First-principles data

formula & symmetry & method & net moment [μB/atom] \\
\hline
TaCr2 & P63/mmc & r²SCAN & 0.00 \\